Simulation summary

formula, space group, functional, E_f [eV atom⁻¹], measured
rubidium iron titanium oxide RbFeTi3O8, Cm, r2SCAN, -2.87, -
Cu4Cs2ClF11, Pnn2, r2SCAN, -2.03, -
Ga2CaSiN4, Pmn21, PBE, -0.78, -
sodium niobium selenide NaNb3Se6, P-62m, r2SCAN+rVV10, -1.10, -
SrCa3S4, C2/m, HSEsol, -2.36, -
SbBO3, R3c, rev-vdW-DF2, -1.90, -
rock-salt SrTe, Fm-3m, r2SCAN, -2.04, -
Zr-Cu-Be compound ZrCu3Be2, P6/mmm, r2SCAN, -0.15, -
K3Eu2TaO6, C2/m, PBE, -2.30, -
La-Zr-Zn compound La2ZrZn9, R3m, r2SCAN, -0.30, -
CsBr2, I4/mmm, r2SCAN+rVV10, -1.39, -
BaTl4SnPo4, R-3m, r2SCAN+rVV10, -0.51, -
TlC3F, R-3m, r2SCAN+rVV10, -0.71, -
MoSI, F-43m, rev-vdW-DF2, -0.66, -
Li-V-Os compound LiV3Os4, Im-3m, r2SCAN, -0.23, -
cobaltous fluoride, I-42d, r2SCAN+U, -2.11, "CoF2 (P42/mnm): formation enthalpy -692 kJ/mol, or -2.39 eV/atom (298 K)"